Calculated properties

reaction cyclo[C(CHC)CCCHCH]* → cyclo[CCCCHCH]* + CHC* on Ru(10-15) precovered with 8.9 O per nm², periodic surface cell of 1.35 square nanometres; rev-vdW-DF2 (remark: the layer rearranges into a higher form than its reference, and a lower one may exist; the search may have missed a lower arrangement of the layer); carbon–carbon distance in the transition structure (bond being broken) 2.06 angstrom; abs(ν_imag) at the TS, rigid slab 475 1/cm; total net Bader charge of the adsorbed species in the TS geometry -1.28 e; ΔE_ZPE‡ for the forward reaction -0.10 eV
dissociation of adsorbed CCHCHCHC into adsorbed CHCHCHC and adsorbed carbon on the Mo/Si-terminated tetragonal MoSi2(110) surface; rev-vdW-DF2; carbon–carbon distance in the transition structure (bond being broken) 2.25 angstrom; abs(ν_imag) at the TS, rigid slab 241 1/cm; total net Bader charge of the adsorbed species in the TS geometry -3.70 e; ΔE_ZPE‡ for the forward reaction -0.06 eV